ωB97X-D3(BJ) run on reactant complex of the gas-phase protolysis NbH3Cp2 + HI → NbH2Cp2I + H2, singlet finished: Nb-H internuclear distance for the bond broken in going from reactants to products = 1.75 angstrom, Mayer bond order for the niobium–hydrogen bond that undergoes cleavage in the reaction = 0.78, H-I internuclear distance for the bond broken in going from reactants to products = 1.66 angstrom, Mayer bond order for the hydrogen–iodine bond that undergoes cleavage in the reaction = 0.83, separation of the niobium and iodine atoms between which the reaction forms a bond = 4.32 angstrom, Mayer bond order (MBO) of the Nb–I bond created during the reaction = 0.07